formula; symmetry; case; functional; V/N [Å^3/atom]
Al1 Cu1 Ni1; F-43m, No. 216; -; PET-OMat-S (machine-learned potential); 14.3
Cd1 Ga4 O8 Zn1; C2/m, No. 12; (001) biaxial strain, ε = +0.5%; DFT-PBE; 11.4